Formula, Space group, Theory, Bulk modulus [GPa]
Ag2CuSbS4, "I-42m, #121", PET-OMat-S (machine-learned potential), 56
VMnIrPt, "Pmmm, #47", MACE-MPA-0 (machine-learned potential), 220
ZrNiAl, P63/mmc, DFT (PBEsol), 144
YTi2N3, "P-3m1, #164", vdW-DF2, 199
Ca2AgCuS4, "C2/m, #12", HSE06 hybrid DFT, 54
TiMnAu4, "C2/m, #12", SevenNet-l3i5 (machine-learned potential), 115
SrMgSn, "Pnma, #62", r2SCAN meta-GGA, 40
Al2Se2Te, "Immm, #71", DFT (PBEsol), 51